BaBiSe2F (space group P4/nmm), +0.5% uniaxial strain along [110] by GLLB-SC => calculated E_gap 1.45 eV